When ScSbO4 (I41md) is calculated with r²SCAN+rVV10, the volumetric mass density is 5.43 g cm⁻³ and the E_coh is 5.67 eV per atom.